Computed values

PBEsol predicts that Ti2Rh4Ni2B (I4/mmm) (remark: without LO-TO splitting) has a highest zone-center phonon of 681 cm-1.
PET-OMat-S (machine-learned potential) predicts that FeIr2Rh (I4/mmm) (remark: without LO-TO splitting) has a highest zone-center phonon of 241 cm-1.